First-principles data

the gas-phase ligand exchange TaI5 + SiH3N(CH3)2 → Ta(N(CH3)2)I4 + SiH3I; transition-state theory with Eckart tunneling on PBE0-D3(BJ)//ωB97X-D3(BJ) (remark: not checked against measurements); log10 of the rate constant in cm³ molecule⁻¹ s⁻¹ (100 °C, high-pressure limit): -21.6; log10 of the rate constant in cm³ molecule⁻¹ s⁻¹ (200 °C, high-pressure limit): -20.6; log10 of the rate constant in cm³ molecule⁻¹ s⁻¹ (300 °C, high-pressure limit): -19.9; log10 of the rate constant in cm³ molecule⁻¹ s⁻¹ (400 °C, high-pressure limit): -19.3
aqueous SiF3-CH2CH2SiH3 + H2O reaction (Si–C cleavage, cluster model of SiC or SiCO), associative reaction in pure water with 3 more waters included explicitly; ωB97M-V/C-PCM//B3LYP-D4 (remark: this method missed its lab check); Gibbs energy barrier at 25 °C (largest rise from the reactants or any minimum reached first): 155.0 kJ/mol; log10 of the Eyring rate per bond in s⁻¹ (25 °C, in pure water): -14.4